sinoite (N2OSi2), point defect P_O / r²SCAN with HSE06 band edges (remark: the carriers may be the host's own; a charge may not be stable; this method missed its lab check) / highest thermodynamically stable charge state 3 e
4H-CSi, point defect Au_i / DD-RSH-CAM (remark: a lower state may be missing; a charge may not be stable; the guest may have taken a host atom's site; this method missed its lab check) / highest thermodynamically stable charge state 3 e
wurtzite CdS (P63mc), Al on Cd's site / r²SCAN+rVV10 with HSE06 band edges (remark: this method missed its lab check) / highest thermodynamically stable charge state 1 e / lowest thermodynamically stable charge state 0.00 e
monoclinic HfO2 (P21/c, #14), point defect Cr_Hf / HSE (remark: a charge may not be stable; this method missed its lab check) / highest thermodynamically stable charge state 2 e
HfZrO4 (P-1), Bi on Zr's site, an ordered alloy / DD-RSH-CAM (remark: this method missed its lab check) / highest thermodynamically stable charge state 1 e / lowest thermodynamically stable charge state -1 e
H substitutional at the S site of freestanding single-layer GaS / HSE / q_max (stable charge states) 1 e / minimum stable charge state -1 e
hexagonal La2O3 (P-3m1), Y on La's site / r²SCAN with HSE06 band edges (remark: the carriers may be the host's own; a charge may not be stable) / highest thermodynamically stable charge state 2 e
wurtzite AlN (P63mc), Mo on Al's site / HSE / highest thermodynamically stable charge state 3 e / lowest thermodynamically stable charge state -2 e
cubic AsB, point defect La_B / HSE / highest thermodynamically stable charge state 1 e / lowest thermodynamically stable charge state 0.00 e
α-Al2O3 (R-3c), interstitial F / HSE (remark: a lower state may be missing; the carriers may be the host's own; a charge may not be stable; this method missed its lab check) / highest thermodynamically stable charge state 3 e
B-Ta2O5 (C2/c), Hf on Ta's site / HSE (remark: a further charge may be stable) / highest thermodynamically stable charge state 1 e / lowest thermodynamically stable charge state -1 e
α-quartz SiO2 (P3221), Ga on Si's site / r²SCAN with HSE06 band edges (remark: a further charge may be stable; this method missed its lab check) / highest thermodynamically stable charge state 0.00 e / lowest thermodynamically stable charge state -1 e
ordered In0.125Al0.875N (Cm, #8), point defect Ge_In, atomically ordered alloy / HSE (remark: this method missed its lab check) / highest thermodynamically stable charge state 1 e / lowest thermodynamically stable charge state 0.00 e
zinc-blende Ge0.5Si0.5, point defect O_Ge / r²SCAN with HSE06 band edges (remark: a further charge may be stable) / highest thermodynamically stable charge state 0.00 e / lowest thermodynamically stable charge state -1 e
rutile O2Sn (P42/mnm, #136), point defect Ta_i / DD-RSH-CAM (remark: a lower state may be missing; a further charge may be stable; this method missed its lab check) / highest thermodynamically stable charge state 5 e / lowest thermodynamically stable charge state 0.00 e
β-Ga2O3 (C2/m), interstitial Ti / DD-RSH-CAM (remark: a lower state may be missing; a further charge may be stable; this method missed its lab check) / highest thermodynamically stable charge state 4 e / lowest thermodynamically stable charge state 0.00 e
tetragonal BaO3Ti (P4mm, #99), point defect Si_i / DD-RSH-CAM (remark: the perfect host is probably unstable at 0 K; a further charge may be stable; a lower state may be missing; this method missed its lab check) / highest thermodynamically stable charge state 4 e / lowest thermodynamically stable charge state 0.00 e
TeZn, point defect N_Te / HSE (remark: not checked against measurements) / highest thermodynamically stable charge state 0.00 e / lowest thermodynamically stable charge state -1 e
cubic Dy2O3, point defect Al_i / HSE (remark: a lower state may be missing; this method missed its lab check) / highest thermodynamically stable charge state 3 e / lowest thermodynamically stable charge state -1 e
O adsorbed on free-standing single-layer BiOCl / dielectric-dependent range-separated hybrid r²SCAN (remark: a further charge may be stable) / q_max (stable charge states) 2 e / minimum stable charge state -2 e
Hf_Se in free-standing monolayer 1T-HfSe2 / HSE (remark: a further charge may be stable) / q_max (stable charge states) 2 e / minimum stable charge state 0.00 e
In3AlAs4 (P-43m), Cr on In's site, an ordered alloy / r²SCAN+rVV10 with HSE06 band edges (remark: this method missed its lab check) / highest thermodynamically stable charge state 1 e / lowest thermodynamically stable charge state -1 e
ordered Sc0.125Al0.875N (Cm, #8), point defect In_Al, ordered alloy, Wyckoff position 2a, coordinated by 4 N at an average distance of 1.91 Å / r²SCAN with HSE06 band edges / highest thermodynamically stable charge state 0.00 e
bixbyite In2O3 (Ia-3, #206), point defect Mn_In, substitutional on Wyckoff letter d (multiplicity 24), surrounded by 6 oxygen atoms averaging 2.19 Å away / r²SCAN with HSE06 band edges (remark: a further charge may be stable; the carriers may be the host's own; a charge may not be stable; this method missed its lab check) / highest thermodynamically stable charge state 2 e